DFT results

* FePtPd6 (P4/mmm, #123), with the lattice vectors of FePtNi6: BLYP magnetization M 0.52 μ_B/atom
* TiVSe2Te2, 2D sheet, +2% in-plane biaxial strain: GGA-PBE magnetization M 0.22 μ_B/atom